Computed values

Q: What does transition-state theory on rev-vdW-DF2//r2SCAN+rVV10 (no better than guessing on published processes) give for the initial uptake of methoxo(methyl)bis(methylcyclopentadienyl)hafnium after the inhibitor trimethoxy(propyl)silane (100 Pa; a layer with a one-molecule gap in each cell wherever it stays) on clean W(110) vs. amorphous SiO2 with 4.1 OH/nm² (precursor gas at 10 Pa) (remark: this method missed its lab check on sticking probabilities; first steps on ideal surfaces, not a film's selectivity; one patch of a glass that a learned potential made; the limits are for a further step that takes 1 s or no time; the reference surface relaxed to a lower form; the slab has a lower form; this approach missed its lab check on selectivity)?
A: The lower bound on the uptake rate on W(110) relative to that on SiO2 at 150 °C, as log10 is -5.9 and the upper estimate of log10 of the uptake rate on W(110) relative to SiO2 at 150 °C is 0.1.